| formula | symmetry | system | theory | remark | result |
|---|---|---|---|---|---|
| VCdI4 | - | neutral V-on-I antisite (next to 1 Cd and 2 V) in a sheet, 36-atom cell | WC | - | net spin moment of the cell 18 μB; largest spin moment on one atom 2.977 μB |
| cubic Ca3SbBr3 | Pm-3m | Sn replacing Sb, 1 in every 4 substituted | SCAN0 | doubtful | net spin moment of the cell 0.250 μB; largest spin moment on one atom 0.083 μB |
| Mn3Ru3ZnP4 | P-6m2 | Se substituting for P (9-fold site), 1 in 12 | HSE12s | - | net spin moment of the cell 37.38 μB; largest spin moment on one atom 4.098 μB |
| rock salt lead monotelluride | Fm-3m | Re replacing Pb, 12.5% Re-doped | r²SCAN | doubtful: the moment doesn't fit the electron count, so bands are partly filled on this k-mesh | net spin moment of the cell 0.857 μB; largest spin moment on one atom 0.726 μB |
| chalcopyrite magnesium silicon arsenide | - | Nb replacing Mg, 1 in every 16 substituted | GGA-PBEsol | - | net spin moment of the cell 3 μB; largest spin moment on one atom 1.414 μB |
| tetragonal In5P4As | I-4 | neutral vacant In site (next to 1 As and 3 P), supercell of 30 atoms | HLE17 | doubtful | net spin moment of the cell 0.998 μB |
| hexagonal intermetallic Mg14MnGa | P-6m2 | neutral Ga-on-Mg antisite (next to 1 Ga, 10 Mg and 1 Mn), supercell of 48 atoms | rMS-RPBEl | doubtful | net spin moment of the cell 11.54 μB |
| Mg3Zn4S2Se5 | R3m | neutral Mg vacancy (next to 3 S and 1 Se), 42-atom cell | GGA-PBEsol | doubtful: the moment doesn't fit the electron count, so bands are partly filled on this k-mesh | net spin moment of the cell 1.714 μB; largest spin moment on one atom 0.261 μB |